Computed values

| Crystal | Space group | Functional | Formation energy [eV/atom] |
|---|---|---|---|
| ordered Hg0.25Zn0.75Se0.25S0.75 | Pmm2 | HSE | -0.76 |